Simulation summary

formula, symmetry, system, functional, remark, result
TiSnS4, P2/m, "two-dimensional (2D) nanosheet, 1 layer", PBE+D3(BJ), -, E_form -0.82 eV atom⁻¹
RuCu2Al6, P-3m1, "(10-10) face, 3.5 Å film", PBE, -, electron work function 4.07 eV
PbZnS2, R-3m, "In_Pb center, under -4.5% of biaxial strain in the (0001) plane (on the ordered crystal's own axes), 1 in 8", rev-vdW-DF2, -, substitutional energy 0.16 eV
PbCdS2, Pmn21, "(100) face, 3.9 Å film", PBEsol, -, surface energy γ 0.26 J/m2
TiPtSi, Pnma, -, AM05, doubtful: it includes the strain energy of another functional's geometry, E_form -1.08 eV atom⁻¹
Mg6SeS2Te3, P-62m, -, r2SCAN+D3(BJ), doubtful: it includes the strain energy of another functional's geometry, E_form -1.25 eV atom⁻¹
B6P, R-3m, "(10-11) surface, 9.5 Å film", r2SCAN, -, electron work function 5.91 eV
CrSi2, I4/mmm, "neutral v_Cr center, 27-atom cell, Cr-rich", r2SCAN, doubtful: it includes the strain energy of another functional's geometry, ΔEf 3.20 eV
CdGeN2, P3m1, "(11-20) face, 9.8 Å film", PET-OMAD-S (machine-learned potential), -, surface energy γ 0.61 J/m2
BiSbSTe2, R3m, "sheet, 1 layer", PET-MAD-S 1.6+D3(BJ) (machine-learned potential), -, E_form -0.20 eV atom⁻¹
GeSiC2, P-6m2, "Bi substituting for Ge, 1 in 9", rev-vdW-DF2, -, substitutional energy 3.42 eV
Al6C3SeS2, -, "film, in (10-10) orientation,, about 10 Å thick ({11-20} on the underlying hexagonal axes), with In for the outermost Al", PBEsol, -, ⟨dNN⟩ 2.048 Å; vertical distance between the top and bottom atoms 9.294 Å; substituent–host nearest-neighbor distance in the film 2.043 Å